Computed values

[hybrid DFT (HSE06)] AlAs(110) (F-43m) grown on CdSnP2(110) (I-42d) (remark: not checked against measurements): VBO (AlAs − CdSnP2) = -0.24 eV, CBO (AlAs − CdSnP2) = 0.53 eV
[r²SCAN+rVV10 with HSE06 band edges] P63/mmc BaAgSb(10-10) on P2/c NiWO4(010): VBO (BaAgSb − NiWO4) = 3.45 eV, CBO (BaAgSb − NiWO4) = -0.09 eV
[r²SCAN+rVV10 with HSE06 band edges] F-43m InAs(100) on I-42d MgGeAs2(001) (remark: not checked against measurements): VBO (InAs − MgGeAs2) = 0.17 eV, CBO (InAs − MgGeAs2) = -1.05 eV
[r²SCAN+rVV10 with dielectric-dependent hybrid r²SCAN band edges] P-4m2 InGaP2(112) [zincblende (110)] on I-42d ZnSiAs2(110), fit 3 (remark: not checked against measurements): VBO (InGaP2 − ZnSiAs2) = -0.25 eV, CBO (InGaP2 − ZnSiAs2) = -0.12 eV
[r²SCAN with HSE06 band edges] Si(100)–HfB2 interface (remark: this method failed its lab check): n-type Schottky barrier = 0.43 eV, p-type Schottky barrier = 0.69 eV
[r²SCAN with HSE06 band edges] largely disordered RuY on an Al2O3 substrate, interfacial oxygen 2 nm⁻² (remark: a learned potential made the glass; doubtful): p-type Schottky barrier = 4.848 eV
[r²SCAN+rVV10] double-layer SiAs: interlayer separation energy = 0.253 J m⁻², shear stiffness = 18.1 GPa/nm, spacing between the closest atomic planes of the two layers = 2.296 Å
[HSE06+SOC] InAlSb (56.25% In)/InAsSb (81.25% Sb) heterojunction, strained to InSb (001) (remark: a layer has next to no gap): CBO (InAs0.1875Sb0.8125 − In0.5625Al0.4375Sb) = -0.662 eV, VBO (In0.5625Al0.4375Sb − InAs0.1875Sb0.8125) = -0.072 eV, theoretical bandgap of In0.5625Al0.4375Sb = 0.604 eV, theoretical bandgap of InAs0.1875Sb0.8125 = -0.130 eV
[r²SCAN with HSE06 band edges] Zn3Ti on a HfO2 substrate (remark: a learned potential made the glass; doubtful): p-type Schottky barrier = 4.148 eV
[r²SCAN+rVV10] Ge2Sb2Te5(0001) (P-3m1) on Lu2Si2O7(010) (C2/m): work of interfacial separation = 0.44 J m⁻², minimum atom–atom distance between film and substrate = 3.03 Å, interface dipole potential = 0.26 eV
[r²SCAN+rVV10] Ti2AlC(0001) (P63/mmc) on AlInP2(112) (P-4m2) [zincblende (110)] (remark: this method failed a lab check: work of separation): work of interfacial separation = 3.12 J m⁻²
[r²SCAN with HSE06 band edges] Sn on c-BN(110) (remark: this method failed its lab check): n-type Schottky barrier = 2.54 eV, p-type Schottky barrier = 3.24 eV
[r²SCAN with HSE06 band edges] Sb on Si(110): n-type Schottky barrier = 0.45 eV, p-type Schottky barrier = 0.67 eV; vs measured: Sb on Si: Schottky barrier for electrons = 0.3 eV (100 to 200 K, n-type, polycrystalline contact, (111) and (100) faces, C-V), Schottky barrier for holes = 0.19 eV ((100) face, p-type Si, core-level photoemission)
[r²SCAN+rVV10 with HSE06 band edges] Tl(0001) contact to single-layer PbI2 (remark: this method failed a lab check: a barrier's change between two contacts, against spectra): p-type Schottky barrier = 3.011 eV
[r²SCAN+rVV10] Fm-3m YB12(110) on P3121 Te(10-10) (remark: this method failed a lab check: work of separation): work of interfacial separation = 1.48 J m⁻²
[r²SCAN with HSE06 band edges] InP(100)–Mo interface (remark: this method failed a lab check: a barrier's change between two contacts on one III–V crystal; this method failed a lab check: a barrier's change between two nitrides or other such compounds on Si or Ge): n-type Schottky barrier = 0.33 eV, p-type Schottky barrier = 1.01 eV
[r²SCAN+rVV10 with HSE06 band edges] Pm-3m RuAl(110) on P-3m1 SrMg2Sb2(0001) (remark: this method failed a lab check: a barrier's change between two metals on one substrate): n-type Schottky barrier = 0.54 eV, p-type Schottky barrier = 0.75 eV
[DFT (r2SCAN)] ZrSi2 on Si(001), with segregated P: interface energy per unit area = 0.84 J m⁻²
[r²SCAN+rVV10 with HSE06 band edges] Mo0.5W0.5S2/WTeS heterobilayer (remark: this method failed a lab check: barrier for holes): VBO (WTeS − Mo0.5W0.5S2) = 0.046 eV
[r²SCAN+rVV10 with HSE06 band edges] Cu2GeTe3(101) (Imm2)/Cu2CdSiSe4(110) (Pmn21) contact (remark: this method failed a lab check: a barrier's change between two metals on one substrate): n-type Schottky barrier = 0.75 eV, p-type Schottky barrier = 0.82 eV
[r²SCAN+rVV10] Nb(100) contact to single-layer PbI2 (remark: the sheet didn't stay whole): work per unit area to rigidly separate the interface = 2.194 J m⁻², equilibrium interlayer distance deq = 2.219 Å, contact work function = 3.669 eV, ΔE_vac on adding the sheet = 0.727 eV
[r²SCAN+rVV10 with HSE06 band edges] K(110) in contact with Mg-terminated KMgF3(001): n-type Schottky barrier = 1.79 eV
[DFT (r2SCAN)] O-terminated diamond(111)–Be interface: interface energy per unit area = -7.68 J m⁻²
[r²SCAN+rVV10 with HSE06 band edges] RuO2(110) contact to single-layer InSe (remark: this method failed a lab check: a barrier's change between two contacts, against spectra): n-type Schottky barrier = 1.141 eV, p-type Schottky barrier = 1.271 eV